When HgTl₂GeTe₄ in I4̄2m, #121 is calculated with r2SCAN+rVV10 and r2SCAN, the largest shear thickness coupling k2 is 4.8 %, the largest clamped film e31f is 0.48 C/m² and the largest harvesting figure is 0.89 GPa.